rev-vdW-DF2 gives cyclo[C(CH2CH2)CHCHCHCH](ads) + O(ads) → cyclo[C(CH2CH)CHCHCHCH](ads) + OH(ads) on Ir(100) (remark: this method missed its lab check; a lower minimum lies just before the saddle) an activation barrier from the separately adsorbed reactants of 0.66 eV.